DFT results

- PbHg2ZnS4 (space group I-42m): PET-OMAD-S (machine-learned potential) cell volume per atom 25.4 Å3/atom
- Hg<sub>4</sub>LaCd (space group P4/mmm), cell parameters taken from Mg<sub>4</sub>LaCd: PBEsol lowest zone-center optical phonon frequency (negative if imaginary) 30.84 cm⁻¹
- Ra<sub>3</sub>SrO<sub>4</sub> (space group Cmmm): r2SCAN formation energy -2.59 eV/atom
- potassium monouranate (space group I4/mmm): PBEsol computed E<sub>g</sub>^dir 2.078 eV
- RuAu (space group P4/nmm): r2SCAN lowest zone-center optical phonon frequency (negative if imaginary) 59.72 cm⁻¹
- Cs<sub>3</sub>PS<sub>3</sub> (space group R3m), uniaxial strain ε = -1.5% along [1-100]: LDA cell volume per atom 30.2 Å3/atom
- ordered Rb<sub>0.5</sub>K<sub>0.5</sub>Se<sub>0.5</sub>S<sub>0.5</sub> (space group P3m1), cell parameters taken from CsKSeS: r2SCAN computed E<sub>g</sub>^dir 1.519 eV
- ordered Rb<sub>0.5</sub>Li<sub>0.5</sub>Br (space group Immm), uniaxial strain ε = -0.75% along [100]: PBEsol ΔE vs. the undeformed cell 0.123 meV per atom, uniaxial tensile stress (negative in compression) -0.173 GPa
- ordered Rb<sub>0.75</sub>Na<sub>0.25</sub>I<sub>2</sub> (space group Cm): PBEsol mean Na-site bond distance (CN = 8) 3.557 angstrom
- Y<sub>2</sub>RhCdAl<sub>4</sub> (space group Amm2): HSE06 electronic density of states near the Fermi level (within about 0.2 eV) 0.264 states/eV per atom
- EuMnSbF (space group Pmmn): PBEsol magnetization M 0.00 μB per atom
- In6AlP5As2 (space group R3m): PET-OMat-S (machine-learned potential) cell volume per atom 26.4 Å3/atom